Simulation summary

CsCaBi in P4/nmm, temperature: 300, doping: 20 | r²SCAN | Fermi surface complexity factor at room temperature for an electron concentration of 10²⁰ cm⁻³: 0.9 | n-type power factor anisotropy at room temperature (best-axis peak over worst-axis value at the same doping): 1.2 | Fermi surface complexity factor at room temperature for a hole concentration of 10²⁰ cm⁻³: 1.3 | p-type PF_best/PF_worst at room temperature and the optimal doping for the best axis: 1.9